Simulation summary

Calculations on Ba7Br2H12 (P-6, #174) with r2SCAN meta-GGA yield a shortest Ba–H distance of 2.56 Å and a shortest Ba–Br distance of 3.40 Å.
Calculations on Sr3Bi2Te2S4 (R-3m) with r2SCAN with spin–orbit coupling yield a SOC-corrected r2SCAN band gap of 0.45 eV.
With r2SCAN meta-GGA, we obtain for ZrPt5As (P4/mmm) an ε2^inter(3 eV) of 19 and an ε2^inter(5 eV) of 11.
Calculations on AgBa2Pt4Sn3 (P-4m2, #115) with r2SCAN meta-GGA yield an ε2^inter(3 eV) of 8.6 and an ε2^inter(5 eV) of 6.3.
With r2SCAN meta-GGA, we obtain for CrGaO8Pt2 (Cmmm, #65) an incompressibility of 243 GPa.
With r2SCAN meta-GGA, we obtain for K3NaZn2Sn2 (Pm) an E(VB) − E(VB−1) of 0.56 eV.
With r2SCAN meta-GGA, we obtain for Hf2P4Pd4Zr (Pm, #6) (remark: metallic, and in good metals electrons carry most of the heat) a bulk-to-shear modulus ratio of 2.22, a longitudinal wave speed cL of 5.18 km s⁻¹, a shear-wave speed cs of 2.75 km s⁻¹, an average speed of sound of 3.07 km s⁻¹, a Debye temperature of 358 K and a minimum lattice thermal conductivity of 0.91 W/(m K).
Calculations on CaMg2Sn2Zn2 (R-3m, #166) with r2SCAN meta-GGA yield a width of the photon-energy range with hyperbolic dispersion of 0.00 eV and an average imaginary part of the interband relative permittivity (800–2500 nm) of 23.
With HSE06 hybrid DFT, we obtain for Mn2Cm2O7 (Fd-3m, #227) a calculated bandgap of 0.82 eV.
Calculations on RbTlInCl3 (C2/m) with HSE06 hybrid DFT yield a calculated bandgap of 2.01 eV.
With r2SCAN meta-GGA, we obtain for HfPd4Zn2Ga (P4/mmm) a R at λ = 450 nm of 45 %, a R at λ = 550 nm of 40 %, a R at λ = 633 nm of 43 % and a R at λ = 650 nm of 46 %.
With r2SCAN+rVV10, we obtain for Ce2Cs3Se6Tl (C2/m, #12) a per-atom electron population of the occupied Ce(4f) states of 1.0, a barycentre of the filled part of the Ce 4f band referenced to the valence band edge Ev of -0.99 eV, a per-atom electron population of the occupied Se(4p) states of 4.7 and a barycentre of the filled part of the Se 4p band referenced to the valence band edge Ev of -1.62 eV.
Calculations on S6Sr2Tl2U (C2/m, #12) with r2SCAN+rVV10 yield a shortest U–S distance of 2.56 Å, a shortest Sr–S distance of 2.96 Å and a shortest Tl–S distance of 3.09 Å.
With r2SCAN meta-GGA, we obtain for Y2Ag3Sn (Fmmm) a per-atom electron population of the occupied Sn(5p) states of 3.4 and a barycentre of the filled part of the Sn 5p band referenced to the Fermi energy of -2.38 eV.
Calculations on Tb2Fe3Si5 (P4/mnc) with r2SCAN meta-GGA yield an incompressibility of 140 GPa.
Calculations on BiMg3Sb (P2_1/m, #11) with r2SCAN+rVV10 shifted to the HSE06 gap yield a nb(589 nm) of 3.86, a RI at 589 nm (42° from the c axis) of 4.06 and an index of refraction at 589 nm along a principal axis tilted 44° from a of 4.19.
Calculations on Br8Mg3Sr (R-3m, #166) with r2SCAN+rVV10 yield an energy above the hull (EAH) of 57 meV/atom, an atomisation energy per atom of 3.43 eV/atom and a D_calc of 3.79 g cm⁻³.
Calculations on CH3LaO7S (P4_3, #78) with r2SCAN+rVV10 yield an electron effective mass along c of 3.8 m_e.
Calculations on TlCuPaSe4 (P21/m) with r2SCAN+rVV10 yield a per-atom electron population of the occupied Pa(5f) states of 1.7, a barycentre of the filled part of the Pa 5f band referenced to the Fermi energy of -1.80 eV, a per-atom electron population of the occupied Se(4p) states of 4.3 and a barycentre of the filled part of the Se 4p band referenced to the Fermi energy of -3.17 eV.
Calculations on Ca2NPtRh (P4/mmm, #123) with r2SCAN meta-GGA yield a V/N of 18.3 Å^3/atom.
With r2SCAN+rVV10, we obtain for AuBi5Sr8 (I-4, #82) an average QTAIM atomic volume of Sr of 22.1 Å3, an average QTAIM atomic volume of Au of 46.7 Å3 and an average QTAIM atomic volume of Bi of 56.8 Å3.
Calculations on Ag3RbSe4Zr (P-43m, #215) with HSE06 hybrid DFT yield a calculated minimum vertical gap between the valence and conduction bands of 2.85 eV and a calculated electronic band gap Eg with SOC included of 2.09 eV.
Calculations on Se (elemental selenium) (P3_221, #154) with r2SCAN+rVV10 yield a C11 of 21.7 GPa, a C12 of 8.8 GPa, a C13 of 7.4 GPa, a C33 of 81.7 GPa, a C44 of 7.4 GPa and a C14 of -3.4 GPa.
With r2SCAN meta-GGA, we obtain for CoLa2MgY (P4/mmm, #123) (remark: metallic, and in good metals electrons carry most of the heat) a bulk-to-shear modulus ratio of 2.30, a longitudinal wave speed cL of 3.70 km s⁻¹, a shear-wave speed cs of 1.94 km s⁻¹, an average speed of sound of 2.17 km s⁻¹, a Debye temperature of 207 K and a minimum lattice thermal conductivity of 0.43 W/(m K).
Calculations on In3Sn5 (Pmmm, #47) with r2SCAN meta-GGA yield a Fermi-level density of states g(EF) in the presence of SOC of 0.49 per eV per atom.
Calculations on SbSi (C2/m, #12) with r2SCAN+rVV10 yield a V/N of 28.0 Å^3/atom.
With r2SCAN meta-GGA, we obtain for the 193Ir Mössbauer spectrum of Sc2HfIr3Ge3 (Amm2) an average isomer shift relative to Ir metal of -0.17 mm/s.
With r2SCAN meta-GGA, we obtain for CoCrFe4 (P4/mmm, #123) a worst-axis ρ0λ of 15.5 ×10⁻¹⁶ Ω m² and a current spin polarization of 13 %.
Calculations on GaO6Sr2U (P2_1/c, #14) with HSE06 hybrid DFT yield a calculated minimum vertical gap between the valence and conduction bands of 4.02 eV.
Calculations on Al2Ba6Mg (Immm, #71) with r2SCAN meta-GGA yield a worst-axis ρ0λ of 85.5 ×10⁻¹⁶ Ω m² and a current spin polarization of -14 %.
Calculations on GaLa3O (P4/mmm, #123) with r2SCAN meta-GGA yield a width of the photon-energy range with hyperbolic dispersion of 0.00 eV and an average imaginary part of the interband relative permittivity (800–2500 nm) of 37.
Calculations on Cs2CrCl5·4H2O (C2/c) with r2SCAN+U yield a hole effective mass along the b axis of 12 m_e, a hole effective mass at 7 degrees from the crystallographic c direction of 15 m_e and a hole effective mass at 7° from the a* axis of 29 m_e.